Computed values

[r2SCAN] Hf (hafnium) in P63/mmc, Pd(i) defect: local magnetic moment on Pd = 0 μB, relaxation volume ΔV_rel = 22.0 Å^3, nearest Pd–Hf separation = 2.42 Å